Relaxed structures from a DFT study of these cases:
- an O vacancy with added H near the interface of HfO2 on Si(001)
- an O vacancy near the interface of HfO2 on Si(001)

They can include metastable forms and reference structures, such as a clean host or a free molecule. Learned potentials proposed many of the starting structures, and made any amorphous part.

A periodic cell (H5Hf39O89Si104, charge -1), relaxed in r2SCAN:
237
Lattice="10.8885 0 0 0 10.8885 0 -0.3885 -0.5417 31.6355" pbc="T T T"
O 1.335 9.332 0.154
O 1.187 4.131 0.281
Si 7.642 8.387 0.378
Si 0.171 10.471 0.382
Si 5.377 10.727 0.429
Si 2.413 3.068 0.532
Si 10.87 5.182 0.641
Si 7.452 3.171 0.743
Si 5.838 4.969 0.711
Si 2.403 8.211 0.689
Si 1.241 1.305 1.672
Si 9.335 9.474 1.689
Si 6.543 1.336 1.863
Si 9.306 4.025 1.928
Si 3.981 4.1 1.922
Si 6.698 6.792 1.89
Si 3.937 9.503 1.874
Si 1.144 6.737 1.967
Si 8.02 -0.03 3.12
Si 10.728 2.594 3.146
Si 2.551 0.006 3.179
Si 5.282 8.117 3.229
Si 10.63 8.143 3.203
Si 5.215 2.655 3.294
Si 2.587 5.429 3.275
Si 8.047 5.465 3.3
Si 1.191 4.003 4.54
Si 1.156 9.512 4.529
Si 6.666 9.503 4.537
Si 3.87 1.307 4.638
Si 9.358 1.294 4.551
Si 6.625 4.057 4.588
Si 3.911 6.795 4.629
Si 9.38 6.796 4.662
Si 5.286 -0.056 5.932
Si 10.696 -0.05 5.939
Si 8 2.675 5.92
Si 10.752 5.386 5.94
Si 2.514 8.154 5.933
Si 2.518 2.679 5.973
Si 5.262 5.405 5.97
Si 7.982 8.154 5.961
Si 1.154 1.314 7.316
Si 6.634 1.316 7.307
Si 3.893 4.041 7.336
Si 9.361 4.037 7.285
Si 1.196 6.759 7.324
Si 6.626 6.782 7.312
Si 3.904 9.486 7.292
Si 9.345 9.491 7.335
Si 2.541 -0.045 8.646
Si 8.002 5.408 8.638
Si 7.979 -0.042 8.7
Si 5.266 2.667 8.683
Si 10.695 2.685 8.676
Si 2.544 5.403 8.713
Si 5.242 8.117 8.67
Si 10.702 8.112 8.685
Si 3.872 1.302 10.039
Si 6.646 4.063 10.007
Si 9.344 6.736 10.047
Si 1.204 9.477 10.022
Si 6.585 9.476 10.048
Si 9.343 1.336 10.05
Si 1.165 4.025 10.066
Si 3.92 6.758 10.072
Si 5.205 -0.06 11.418
Si -0.135 -0.019 11.367
Si 2.528 2.655 11.431
Si 7.987 2.727 11.394
Si 5.283 5.368 11.413
Si 10.702 5.388 11.44
Si 2.545 8.122 11.415
Si 7.928 8.066 11.383
Si 9.343 9.477 12.597
Si 6.531 1.414 12.684
Si 1.184 1.305 12.842
Si 3.917 4.004 12.777
Si 9.35 4.033 12.836
Si 1.23 6.725 12.78
Si 6.603 6.705 12.832
Si 3.859 9.467 12.841
Si 7.972 0.027 13.815
Si 10.676 8.133 13.975
Si -0.12 2.721 14.225
Si 5.2 2.655 14.229
Si 2.618 5.347 14.178
Si 7.96 5.339 14.236
Si 5.195 8.045 14.18
Si 2.539 -0.032 14.263
Si 6.662 9.579 15.148
Si 9.228 1.302 15.304
Si 9.447 6.743 15.406
Si 1.1 9.405 15.456
Si 3.859 1.325 15.73
Si 1.338 3.998 15.652
Si 6.549 4 15.655
Si 3.907 6.671 15.696
Si 8.097 8.324 16.425
Si 10.295 10.58 16.568
Si 5.538 -0.019 16.744
Si 0.329 5.846 16.696
Si 1.964 7.599 16.672
Si 7.677 2.272 16.794
H 1.412 1.593 17.201
Si 5.1 5.137 17.202
O 9.151 9.451 17.191
O 6.641 1.08 17.337
Si 2.703 2.788 17.299
O 6.956 7.622 17.304
O 4.033 3.976 17.785
O 5.032 9.853 17.949
O 10.465 0.389 18.047
H 8.39 2.815 17.975
H 2.116 8.007 18.087
O -0.037 5.471 18.223
O 5.768 5.764 18.569
Hf 5.984 7.996 19.017
Hf 1.069 1.475 19.189
Hf 9.205 10.238 19.325
O 7.72 8.951 19.383
O 1.722 10.398 19.415
O 3.921 7.917 19.56
O 10.613 2.853 19.685
Hf 3.701 10.036 19.654
O 4.332 1.101 19.84
O 8.574 6.155 19.838
O 8.068 0.919 19.861
Hf 10.122 4.867 19.942
O 5.976 3.039 20.027
Hf 3.904 3.233 20.068
O 10.136 8.748 20.288
O 2.499 4.659 20.444
Hf 6.839 4.976 20.432
O 8.519 3.771 20.6
O 5.508 9.789 20.61
O 10.525 0.404 20.724
Hf 6.231 1.006 20.725
O 6.521 7.161 20.768
O 2.122 2.067 20.915
O 4.834 5.11 21.044
Hf 3.344 6.661 21.112
Hf 8.399 7.853 21.158
Hf 9.255 2.016 21.313
Hf 0.856 9.644 21.418
O 0.358 5.3 21.515
O 1.532 7.692 21.548
O 2.929 10.135 21.565
O 7.707 9.867 21.843
O 7.358 1.968 22.157
O 4.037 2.925 22.187
Hf 1.693 3.829 22.204
O 4.412 7.737 22.315
O 9.16 6.362 22.408
O -0.197 2.844 22.5
O 6.923 4.942 22.482
O 5.263 0.534 22.6
Hf 3.224 0.925 22.665
Hf 5.74 9.138 22.689
O 10.221 8.761 22.841
O 3.047 5.47 22.908
Hf 0.189 6.796 22.964
O 1.08 -0.227 23.234
Hf 5.016 4.538 23.171
O 7.436 7.975 23.248
O 9.247 0.789 23.378
O 2.051 2.281 23.613
Hf 8.653 9.773 23.687
Hf 0.227 1.511 24.043
O 0.879 5.07 24.037
Hf 7.846 6.024 23.994
Hf 6.816 1.517 24.053
O 1.662 7.75 24.325
O 3.33 -0.219 24.434
O 5.98 3.258 24.377
O 6.691 10.383 24.367
O 5.732 6.006 24.488
O 4.999 8.608 24.727
O 9.955 6.681 24.821
Hf 2.634 6.008 24.917
O 3.668 4.25 25.059
O 8.564 4.431 25.194
Hf 1.682 9.614 25.201
O 0.272 2.884 25.507
O 5.166 1.348 25.58
O 8.012 1.529 25.747
Hf 10.536 4.828 25.735
O 8.858 9.627 25.689
O 0.753 0.431 25.759
O 7.667 7.039 25.839
Hf 4.809 10.289 25.843
Hf 5.69 7.27 26.064
Hf 4.41 3.012 26.362
O 1.431 5.666 26.527
O 3.678 6.844 26.472
Hf 9.428 7.788 26.542
O 0.361 8.747 26.695
O 3.076 9.513 26.737
Hf 7.822 3.3 26.827
O 5.96 4.198 26.88
O 6.251 9.221 27.026
Hf 8.027 -0.12 27.29
Hf 0.504 1.844 27.323
O 2.536 2.703 27.316
O 9.799 3.395 27.336
O 9.921 6.011 27.496
O 9.846 0.509 27.837
O 4.519 0.337 27.918
O 7.126 1.717 28.01
Hf 2.348 6.667 28.09
O 6.127 6.745 28.096
O 8.918 8.91 28.2
O 1.458 0.233 28.525
O 7.848 4.342 28.724
O 3.697 5.299 28.666
Hf -0.049 9.733 28.655
Hf 3.141 9.939 28.746
O 4.753 2.963 28.76
Hf 5.876 4.9 28.864
Hf 10.115 4.636 28.997
O 1.665 8.466 28.961
O 0.557 2.983 29.067
Hf 2.534 3.622 29.133
O 6.962 -0.433 29.176
O 1.225 5.37 29.172
O 4.414 8.483 29.243
Hf 6.391 8.492 29.15
Hf 5.655 1.174 29.258
O 7.493 7.369 30.486
O 10.238 10.236 30.498
O 4.472 0.009 30.659
O 2.784 2.443 30.733
O 5.386 4.86 30.79
H 7.279 2.278 30.903
O 9.787 5.11 30.901
H 2.668 6.987 31.172
O 6.105 9.035 31.596

A periodic cell (H5Hf39O89Si104, net moment 1 μB), relaxed in r2SCAN:
237
Lattice="10.8885 0 0 0 10.8885 0 -0.3885 -0.5417 31.6355" pbc="T T T"
O 1.331 9.332 0.158
O 1.184 4.129 0.283
Si 7.639 8.387 0.375
Si 0.168 10.472 0.381
Si 5.37 10.723 0.423
Si 2.413 3.07 0.526
Si 10.869 5.183 0.639
Si 7.45 3.172 0.737
Si 5.836 4.97 0.707
Si 2.4 8.21 0.685
Si 1.241 1.306 1.666
Si 9.331 9.475 1.685
Si 6.538 1.336 1.853
Si 9.303 4.025 1.923
Si 3.979 4.101 1.918
Si 6.696 6.792 1.887
Si 3.932 9.502 1.871
Si 1.141 6.737 1.965
Si 8.015 -0.029 3.113
Si 10.726 2.593 3.139
Si 2.547 0.006 3.173
Si 5.279 8.117 3.224
Si 10.626 8.143 3.197
Si 5.213 2.655 3.287
Si 2.585 5.429 3.271
Si 8.044 5.465 3.295
Si 9.354 1.295 4.542
Si 1.187 4.003 4.532
Si 1.152 9.513 4.521
Si 6.662 9.504 4.53
Si 3.867 1.307 4.63
Si 6.622 4.057 4.58
Si 3.908 6.796 4.622
Si 9.377 6.797 4.655
Si 5.282 -0.055 5.926
Si 10.692 -0.05 5.933
Si 7.998 2.675 5.914
Si 10.749 5.386 5.934
Si 2.51 8.155 5.927
Si 2.514 2.68 5.965
Si 5.259 5.406 5.964
Si 7.979 8.155 5.956
Si 1.15 1.315 7.306
Si 6.631 1.316 7.297
Si 3.889 4.042 7.324
Si 9.358 4.038 7.277
Si 1.192 6.76 7.314
Si 6.623 6.782 7.304
Si 3.9 9.486 7.283
Si 9.341 9.492 7.327
Si 2.537 -0.044 8.642
Si 7.998 5.407 8.634
Si 7.974 -0.04 8.696
Si 5.261 2.669 8.677
Si 10.693 2.686 8.671
Si 2.539 5.403 8.707
Si 5.238 8.119 8.665
Si 10.699 8.113 8.68
Si 3.868 1.306 10.027
Si 9.339 1.339 10.041
Si 6.638 4.063 9.999
Si 9.34 6.737 10.038
Si 1.199 9.479 10.013
Si 6.581 9.478 10.04
Si 1.162 4.027 10.057
Si 3.914 6.759 10.06
Si 5.2 -0.057 11.418
Si 10.748 -0.017 11.364
Si 2.524 2.655 11.431
Si 7.984 2.729 11.395
Si 5.275 5.37 11.411
Si 10.699 5.389 11.44
Si 2.54 8.123 11.412
Si 7.924 8.069 11.382
Si 9.343 9.475 12.591
Si 6.524 1.418 12.678
Si 1.179 1.306 12.835
Si 3.913 4.005 12.769
Si 9.349 4.036 12.83
Si 1.231 6.722 12.773
Si 6.599 6.706 12.823
Si 3.851 9.471 12.831
Si 7.974 0.028 13.828
Si 10.676 8.136 13.982
Si -0.125 2.723 14.227
Si 5.201 2.66 14.234
Si 2.614 5.347 14.187
Si 7.952 5.341 14.237
Si 5.186 8.045 14.179
Si 2.533 -0.031 14.265
Si 6.641 9.584 15.136
Si 9.226 1.311 15.31
Si 9.44 6.743 15.397
Si 1.097 9.409 15.46
Si 1.334 3.991 15.646
Si 3.847 1.339 15.714
Si 6.547 4.006 15.654
Si 3.904 6.677 15.695
Si 8.083 8.331 16.441
Si 10.288 10.584 16.581
Si 0.325 5.852 16.708
Si 1.964 7.607 16.681
Si 5.53 -0.015 16.754
Si 7.674 2.281 16.806
H 1.419 1.581 17.208
Si 5.098 5.143 17.209
O 9.137 9.454 17.179
O 6.633 1.086 17.324
Si 2.704 2.797 17.317
O 6.929 7.627 17.288
O 4.026 3.981 17.766
O 5.019 9.856 17.939
H 8.378 2.821 17.992
O 10.455 0.383 18.057
H 2.123 8.012 18.095
O -0.036 5.466 18.225
O 5.765 5.766 18.571
Hf 5.981 7.991 19.039
Hf 1.065 1.471 19.21
Hf 9.198 10.239 19.347
O 7.726 8.936 19.368
O 1.721 10.393 19.414
O 3.921 7.915 19.559
O 10.61 2.852 19.68
Hf 3.699 10.036 19.665
O 4.336 1.098 19.833
O 8.572 6.144 19.831
O 8.063 0.925 19.863
O 5.983 3.037 20.025
Hf 10.12 4.861 19.956
Hf 3.913 3.232 20.101
O 10.14 8.744 20.289
O 2.503 4.656 20.448
Hf 6.845 4.967 20.449
O 8.525 3.767 20.624
O 5.519 9.78 20.599
O 10.527 0.405 20.727
Hf 6.229 1.002 20.734
O 6.526 7.153 20.774
O 2.123 2.063 20.919
O 4.837 5.102 21.05
Hf 3.344 6.658 21.121
Hf 8.408 7.848 21.163
Hf 9.253 2.008 21.334
Hf 0.858 9.637 21.427
O 0.363 5.299 21.518
O 1.538 7.688 21.549
O 2.933 10.129 21.566
O 7.733 9.859 21.823
O 7.351 1.961 22.167
O 4.044 2.914 22.194
Hf 1.693 3.831 22.217
O 4.417 7.737 22.315
O 9.165 6.356 22.404
O -0.193 2.845 22.502
O 6.926 4.932 22.493
O 5.258 0.515 22.598
Hf 3.219 0.91 22.684
Hf 5.749 9.133 22.693
O 10.233 8.759 22.841
O 3.05 5.47 22.91
Hf 0.194 6.794 22.97
O 1.09 -0.219 23.231
Hf 5.017 4.539 23.185
O 7.447 7.976 23.243
O 9.258 0.789 23.368
O 2.054 2.284 23.619
Hf 8.662 9.774 23.688
O 0.884 5.068 24.039
Hf 7.855 6.022 24
Hf 0.231 1.512 24.05
Hf 6.817 1.513 24.07
O 1.664 7.752 24.325
O 3.328 -0.219 24.446
O 5.965 3.251 24.394
O 6.711 10.379 24.351
O 5.741 6.008 24.488
O 5.009 8.613 24.725
O 9.958 6.68 24.82
Hf 2.637 6.012 24.924
O 3.672 4.256 25.059
O 8.569 4.43 25.197
Hf 1.68 9.609 25.216
O 0.279 2.885 25.512
O 5.18 1.334 25.588
O 8.023 1.53 25.745
Hf 10.542 4.828 25.74
O 8.871 9.629 25.687
O 0.751 0.429 25.761
O 7.674 7.042 25.837
Hf 4.801 10.283 25.858
Hf 5.697 7.271 26.064
Hf 4.425 3.013 26.354
O 1.436 5.673 26.531
O 3.684 6.851 26.471
Hf 9.433 7.788 26.546
O 0.367 8.743 26.703
O 3.073 9.512 26.748
Hf 7.832 3.302 26.836
O 5.969 4.2 26.88
O 6.257 9.221 27.024
Hf 8.035 -0.121 27.292
Hf 0.512 1.845 27.329
O 2.548 2.704 27.311
O 9.809 3.398 27.34
O 9.925 6.011 27.497
O 9.85 0.511 27.84
O 4.521 0.333 27.924
O 7.128 1.714 28.006
Hf 2.359 6.676 28.095
O 6.138 6.745 28.092
O 8.921 8.913 28.199
O 1.461 0.236 28.529
O 7.854 4.339 28.728
O 3.707 5.303 28.662
Hf -0.045 9.736 28.658
O 4.762 2.964 28.759
Hf 3.144 9.943 28.766
Hf 5.884 4.901 28.864
Hf 10.128 4.639 28.999
O 1.668 8.471 28.973
O 0.57 2.987 29.068
Hf 2.547 3.625 29.126
Hf 6.391 8.491 29.147
O 6.964 -0.433 29.178
O 1.235 5.376 29.173
O 4.413 8.472 29.236
Hf 5.66 1.174 29.257
O 7.492 7.367 30.485
O 10.234 10.24 30.5
O 4.459 -0.003 30.652
O 2.791 2.447 30.732
O 5.383 4.865 30.789
H 7.284 2.282 30.898
O 9.788 5.115 30.901
H 2.667 6.986 31.17
O 6.101 9.032 31.597

A periodic cell (H5Hf39O89Si104, charge -1), relaxed in r2SCAN:
237
Lattice="10.8885 0 0 0 10.8885 0 -0.3885 -0.5417 31.6355" pbc="T T T"
O 1.341 9.351 0.159
O 1.192 4.149 0.28
Si 7.65 8.392 0.384
Si 0.166 10.477 0.393
Si 5.384 10.732 0.432
Si 2.404 3.071 0.544
Si 10.865 5.19 0.642
Si 7.456 3.18 0.74
Si 5.839 4.974 0.72
Si 2.406 8.223 0.684
Si 1.236 1.312 1.678
Si 9.337 9.479 1.698
Si 6.551 1.343 1.858
Si 9.309 4.03 1.93
Si 3.981 4.105 1.922
Si 6.702 6.799 1.892
Si 3.942 9.51 1.871
Si 1.145 6.749 1.958
Si 8.025 -0.019 3.118
Si 10.731 2.603 3.148
Si 2.557 0.016 3.174
Si 5.288 8.128 3.225
Si 10.638 8.151 3.201
Si 5.224 2.663 3.287
Si 2.59 5.442 3.265
Si 8.054 5.475 3.297
Si 9.362 1.304 4.549
Si 1.198 4.017 4.531
Si 1.164 9.523 4.522
Si 6.672 9.515 4.53
Si 3.879 1.318 4.629
Si 6.631 4.066 4.578
Si 3.915 6.806 4.619
Si 9.389 6.806 4.656
Si 5.295 -0.042 5.922
Si 10.706 -0.038 5.93
Si 8.007 2.688 5.91
Si 10.762 5.399 5.931
Si 2.523 8.167 5.922
Si 2.53 2.696 5.957
Si 5.269 5.417 5.954
Si 7.992 8.167 5.95
Si 1.168 1.331 7.294
Si 6.643 1.329 7.294
Si 3.904 4.057 7.322
Si 9.371 4.051 7.271
Si 1.206 6.774 7.311
Si 6.634 6.793 7.292
Si 3.913 9.499 7.277
Si 9.355 9.504 7.322
Si 2.553 -0.025 8.624
Si 8.012 5.424 8.617
Si 5.256 8.131 8.647
Si 7.991 -0.027 8.684
Si 5.278 2.685 8.666
Si 10.712 2.7 8.652
Si 2.557 5.421 8.697
Si 10.713 8.128 8.67
Si 3.886 1.319 10.015
Si 9.367 1.35 10.023
Si 1.175 4.043 10.042
Si 6.663 4.077 9.988
Si 9.349 6.754 10.026
Si 1.212 9.505 9.997
Si 6.599 9.485 10.025
Si 3.934 6.781 10.05
Si -0.129 -0.006 11.355
Si 5.223 -0.046 11.386
Si 2.536 2.67 11.399
Si 8.024 2.743 11.362
Si 5.303 5.392 11.383
Si 10.708 5.406 11.409
Si 7.944 8.088 11.368
Si 2.562 8.162 11.38
Si 6.587 1.405 12.63
Si 9.352 9.494 12.601
Si 3.933 4.02 12.724
Si 1.226 6.775 12.717
Si 1.194 1.325 12.817
Si 9.371 4.051 12.818
Si 6.621 6.725 12.811
Si 3.871 9.503 12.818
Si 7.991 0.037 13.841
Si 10.69 8.154 13.972
Si 5.258 2.658 14.121
Si 2.618 5.405 14.069
Si 5.21 8.078 14.144
Si 2.542 -0.004 14.245
Si -0.11 2.729 14.209
Si 7.978 5.354 14.215
Si 6.669 9.578 15.173
Si 9.248 1.321 15.333
Si 9.46 6.755 15.404
Si 1.105 9.436 15.455
Si 3.938 1.361 15.633
Si 6.539 4.005 15.587
Si 1.364 4.077 15.551
Si 3.904 6.689 15.6
Si 8.094 8.306 16.456
Si 1.992 7.619 16.636
Si 10.312 10.597 16.612
Si 0.35 5.865 16.692
Si 5.537 -0.008 16.754
Si 7.66 2.302 16.783
Si 3.126 3.196 16.949
Si 4.944 5.039 17.041
H 1.454 1.412 17.238
O 9.152 9.445 17.212
O 6.634 1.102 17.328
O 6.965 7.553 17.326
H 8.345 2.872 17.97
H 2.191 8.023 18.046
O 5.008 9.877 17.966
O 10.46 0.368 18.109
O -0.005 5.446 18.213
O 2.769 2.802 18.526
O 5.546 5.595 18.491
Hf 5.932 7.953 18.995
Hf 1.123 1.468 19.172
O 7.674 8.929 19.392
Hf 9.198 10.2 19.353
O 1.709 10.383 19.477
O 3.886 7.874 19.579
O -0.24 2.822 19.706
Hf 3.682 9.994 19.704
O 8.571 6.1 19.841
O 8.069 0.888 19.857
Hf 10.133 4.825 19.93
O 4.338 1.027 19.988
O 5.97 2.975 20.022
Hf 3.94 3.175 20.286
O 10.088 8.697 20.348
Hf 6.821 4.89 20.421
O 8.527 3.726 20.592
O 2.509 4.643 20.562
O 5.488 9.69 20.636
O 6.479 7.042 20.667
O 10.496 0.356 20.763
Hf 6.256 0.866 20.777
O 2.123 2.028 21.02
O 4.843 5.026 21.114
Hf 8.328 7.793 21.125
Hf 3.337 6.614 21.151
Hf 9.252 1.975 21.323
O 0.312 5.274 21.535
Hf 0.843 9.632 21.455
O 1.53 7.658 21.574
O 2.928 10.067 21.619
O 7.635 9.912 21.869
O 7.343 1.927 22.162
O 4.095 2.847 22.329
Hf 1.638 3.819 22.273
O 4.441 7.669 22.339
O 9.15 6.39 22.421
O -0.235 2.824 22.539
O 6.943 4.932 22.48
O 5.253 0.459 22.653
Hf 3.188 0.889 22.708
Hf 5.685 9.128 22.755
O 10.249 8.778 22.914
O 3.063 5.434 22.967
Hf 0.177 6.794 22.981
O 1.095 -0.213 23.247
Hf 5.05 4.513 23.242
O 7.395 7.962 23.202
O 9.232 0.756 23.394
O 2.028 2.269 23.667
Hf 8.632 9.748 23.691
Hf 7.846 6.021 23.999
Hf 0.204 1.489 24.077
Hf 6.799 1.491 24.061
O 0.866 5.056 24.052
O 6.11 3.28 24.429
O 1.666 7.727 24.356
O 3.308 -0.249 24.476
O 5.739 6.001 24.512
O 6.676 10.358 24.453
O 9.949 6.673 24.836
O 4.963 8.592 24.76
Hf 2.632 5.982 24.947
O 3.693 4.222 25.114
O 8.562 4.444 25.201
Hf 1.668 9.59 25.235
O 0.254 2.871 25.536
O 5.117 1.366 25.555
O 8.016 1.513 25.747
O 8.873 9.623 25.693
O 0.727 0.407 25.788
Hf 10.522 4.815 25.756
O 7.655 7.065 25.826
Hf 4.802 10.295 25.866
Hf 5.677 7.263 26.094
Hf 4.367 2.978 26.445
O 1.416 5.643 26.547
O 3.666 6.824 26.501
Hf 9.418 7.783 26.553
O 0.358 8.718 26.732
Hf 7.775 3.298 26.789
O 3.066 9.494 26.766
O 5.918 4.199 26.905
O 6.24 9.216 27.047
Hf 8.011 -0.123 27.278
O 9.75 3.377 27.341
Hf 0.465 1.832 27.35
O 2.491 2.698 27.36
O 9.894 5.999 27.503
O 4.494 0.355 27.917
O 9.819 0.495 27.861
O 7.08 1.715 27.98
Hf 2.314 6.657 28.11
O 6.12 6.747 28.116
O 8.895 8.899 28.209
O 1.435 0.224 28.545
O 7.821 4.336 28.724
O 3.66 5.298 28.705
Hf -0.068 9.723 28.676
O 4.725 2.963 28.78
Hf 3.128 9.933 28.763
Hf 5.856 4.901 28.875
Hf 10.052 4.622 29.002
O 1.658 8.463 28.991
O 0.505 2.978 29.089
O 6.955 -0.419 29.182
Hf 2.479 3.629 29.167
O 1.179 5.368 29.185
Hf 6.4 8.501 29.166
Hf 5.641 1.176 29.264
O 4.424 8.506 29.269
O 7.508 7.373 30.495
O 10.214 10.233 30.513
O 4.47 0.018 30.669
O 2.763 2.428 30.742
O 5.381 4.87 30.802
H 7.282 2.295 30.898
O 9.759 5.106 30.911
H 2.669 7 31.166
O 6.115 9.042 31.597

A periodic cell (H5Hf39O89Si104, charge -1), relaxed in r2SCAN:
237
Lattice="10.8885 0 0 0 10.8885 0 -0.3885 -0.5417 31.6355" pbc="T T T"
O 1.292 9.309 0.153
O 1.168 4.116 0.275
Si 7.62 8.367 0.378
Si 0.148 10.465 0.39
Si 5.343 10.701 0.415
Si 2.397 3.058 0.53
Si 10.857 5.171 0.648
Si 7.42 3.16 0.732
Si 5.81 4.96 0.716
Si 2.369 8.194 0.68
Si 1.224 1.292 1.668
Si 9.307 9.463 1.684
Si 6.512 1.317 1.84
Si 9.281 4.008 1.913
Si 3.955 4.089 1.924
Si 6.675 6.778 1.891
Si 3.906 9.482 1.862
Si 1.124 6.723 1.972
Si 7.987 -0.045 3.106
Si 10.7 2.577 3.131
Si 2.527 -0.013 3.168
Si 5.252 8.101 3.219
Si 10.602 8.128 3.195
Si 5.19 2.635 3.281
Si 2.562 5.414 3.276
Si 8.024 5.445 3.29
Si 9.329 1.28 4.535
Si 1.157 3.984 4.525
Si 1.13 9.496 4.516
Si 6.635 9.489 4.522
Si 3.844 1.285 4.623
Si 6.6 4.038 4.573
Si 3.886 6.78 4.623
Si 9.354 6.778 4.649
Si 5.257 -0.075 5.918
Si 10.667 -0.066 5.92
Si 2.482 2.655 5.947
Si 7.973 2.658 5.905
Si 10.722 5.367 5.925
Si 2.486 8.137 5.921
Si 7.951 8.136 5.941
Si 5.236 5.386 5.955
Si 1.123 1.295 7.3
Si 6.604 1.298 7.287
Si 3.855 4.014 7.3
Si 9.332 4.02 7.271
Si 1.167 6.738 7.305
Si 6.599 6.766 7.295
Si 3.875 9.468 7.278
Si 9.315 9.473 7.308
Si 2.51 -0.065 8.63
Si 5.221 2.648 8.649
Si 7.973 5.394 8.62
Si 7.95 -0.063 8.672
Si 10.665 2.665 8.658
Si 2.513 5.37 8.681
Si 5.213 8.098 8.654
Si 10.669 8.095 8.655
Si 3.843 1.284 10.018
Si 9.306 1.315 10.023
Si 1.136 4.005 10.046
Si 6.592 4.049 9.962
Si 3.888 6.72 10.033
Si 9.318 6.725 10.027
Si 1.169 9.451 9.994
Si 6.562 9.461 10.027
Si 10.717 -0.044 11.334
Si 7.921 2.71 11.335
Si 5.182 -0.076 11.394
Si 2.496 2.632 11.41
Si 5.25 5.349 11.39
Si 10.675 5.375 11.414
Si 2.507 8.069 11.365
Si 7.902 8.053 11.366
Si 9.316 9.461 12.586
Si 6.498 1.41 12.67
Si 1.144 1.274 12.804
Si 3.887 3.987 12.755
Si 9.269 4.025 12.751
Si 1.208 6.697 12.773
Si 6.572 6.691 12.809
Si 3.832 9.406 12.76
Si 7.949 0.028 13.796
Si 10.653 8.113 13.963
Si 10.672 2.717 14.109
Si 2.519 -0.115 14.164
Si 5.154 2.646 14.225
Si 2.598 5.31 14.181
Si 7.935 5.335 14.206
Si 5.17 8.036 14.151
Si 6.631 9.585 15.122
Si 9.214 1.302 15.283
Si 9.419 6.734 15.404
Si 1.094 9.38 15.433
Si 1.223 3.922 15.544
Si 3.781 1.236 15.631
Si 6.536 4.004 15.645
Si 3.908 6.665 15.698
Si 8.102 8.373 16.403
Si 10.335 -0.273 16.551
Si 5.496 -0.013 16.722
Si 0.309 5.791 16.667
Si 1.941 7.56 16.659
Si 7.655 2.267 16.77
Si 2.137 2.262 16.94
Si 5.243 5.273 17.245
O 9.159 9.492 17.179
O 6.591 1.098 17.309
O 6.946 7.74 17.311
H 3.522 3.695 17.556
O 10.508 0.399 18.048
H 8.361 2.798 17.963
O 5.014 9.885 17.963
O 4.227 4.208 18.071
H 2.08 7.968 18.079
O -0.041 5.433 18.206
O 5.947 5.873 18.609
Hf 6.019 8.05 19.059
Hf 1.025 1.443 19.315
Hf 9.233 10.257 19.313
O 7.756 8.981 19.423
O 1.717 10.367 19.492
O 3.941 7.943 19.588
O 10.612 2.868 19.738
Hf 3.718 10.068 19.669
O 8.095 0.936 19.882
O 4.357 1.148 19.864
O 8.627 6.205 19.887
Hf 10.152 4.892 19.956
O 6.041 3.071 20.101
Hf 4 3.278 20.163
O 10.167 8.783 20.296
O 2.529 4.663 20.485
Hf 6.892 5.031 20.482
O 8.551 3.815 20.647
O 5.524 9.813 20.62
O 10.531 0.426 20.75
Hf 6.265 1.006 20.756
O 6.561 7.216 20.832
O 2.143 2.086 20.927
O 4.867 5.137 21.065
Hf 3.361 6.682 21.133
Hf 8.447 7.896 21.2
Hf 9.262 2.046 21.351
Hf 0.886 9.644 21.445
O 0.383 5.326 21.536
O 1.552 7.705 21.579
O 2.966 10.153 21.599
O 7.7 9.905 21.884
O 7.373 1.983 22.19
O 4.069 2.947 22.237
Hf 1.712 3.857 22.241
O 4.428 7.747 22.341
O 9.178 6.377 22.447
O -0.178 2.865 22.529
O 6.945 4.97 22.528
O 5.286 0.543 22.63
Hf 3.25 0.927 22.708
Hf 5.763 9.142 22.717
O 10.213 8.771 22.842
O 3.071 5.49 22.936
Hf 0.203 6.81 22.996
Hf 5.044 4.57 23.218
O 1.093 -0.215 23.258
O 7.467 8.005 23.296
O 9.269 0.812 23.402
O 2.07 2.296 23.63
Hf 8.665 9.8 23.724
Hf 7.874 6.05 24.034
Hf 0.247 1.526 24.067
Hf 6.827 1.535 24.087
O 0.9 5.087 24.061
O 1.673 7.772 24.348
O 6.004 3.283 24.416
O 6.709 10.405 24.409
O 3.343 -0.198 24.464
O 5.754 6.033 24.521
O 5.016 8.632 24.747
Hf 2.653 6.035 24.946
O 9.977 6.7 24.853
O 3.69 4.278 25.089
O 8.588 4.452 25.226
Hf 1.694 9.63 25.238
O 0.295 2.903 25.529
O 5.172 1.369 25.599
O 8.878 9.646 25.719
O 0.766 0.449 25.783
O 8.028 1.546 25.773
Hf 10.561 4.846 25.766
O 7.688 7.059 25.876
Hf 4.821 10.31 25.873
Hf 5.71 7.297 26.092
Hf 4.428 3.033 26.392
O 3.698 6.876 26.491
O 1.454 5.697 26.556
Hf 9.448 7.805 26.576
O 0.378 8.767 26.718
O 3.086 9.537 26.764
Hf 7.843 3.315 26.852
O 5.983 4.212 26.906
O 6.261 9.234 27.054
Hf 8.043 -0.111 27.322
Hf 0.52 1.862 27.346
O 2.553 2.721 27.335
O 9.821 3.414 27.358
O 9.942 6.028 27.523
O 4.537 0.348 27.939
O 9.858 0.532 27.859
O 7.137 1.724 28.034
Hf 2.389 6.7 28.125
O 6.146 6.756 28.113
O 8.938 8.932 28.225
O 1.472 0.256 28.547
O 7.869 4.349 28.748
O 3.723 5.309 28.668
Hf -0.034 9.755 28.68
O 4.771 2.972 28.776
Hf 3.154 9.966 28.788
Hf 5.901 4.914 28.886
Hf 10.144 4.655 29.019
O 1.67 8.496 28.991
O 0.579 3.005 29.085
O 6.964 -0.429 29.207
Hf 2.556 3.641 29.15
O 1.254 5.394 29.195
O 4.384 8.444 29.218
Hf 6.369 8.499 29.176
Hf 5.671 1.187 29.282
O 7.477 7.349 30.486
O 10.227 10.261 30.51
O 4.43 -0.034 30.633
O 2.79 2.441 30.74
O 5.364 4.866 30.798
H 7.244 2.28 30.886
O 9.786 5.129 30.912
H 2.634 6.973 31.161
O 6.072 9.007 31.572
